First-principles data

| Compound | Space group | Method | Result |
|---|---|---|---|
| Ga3V | I4/mmm, no. 139 | r²SCAN+rVV10 | total magnetic moment per atom 0.00 μB per atom |
| K2PtTe2 | Immm | r²SCAN+rVV10 | crystal density 5.53 g/cc; energy above the convex hull of competing phases -48 meV/atom; E_coh 3.53 eV per atom |
| WLiSbO6 | P-42_1m, no. 113 | r²SCAN | total magnetic moment per atom 0.00 μB per atom |
| (0001) AlGeS surface | R-3m, no. 166 | r²SCAN | surface energy 0.03 J m⁻² |
| Ba4Ge2Te3 | F-43m, no. 216 | HSE | computed direct band gap 0.49 eV; computed E_g (with SOC) 0.18 eV |
| Tl2Ge2O7 | C2/m | r²SCAN | crystal density 7.27 g/cc; energy above the convex hull of competing phases 27 meV/atom; E_coh 4.22 eV per atom |
| NaMgAlB14C6N8 | P3 | r²SCAN | computed direct band gap 1.98 eV |
| Ba24RhB8O24P7 | P-3m1, no. 164 | HSE | computed E_g (with SOC) 2.08 eV |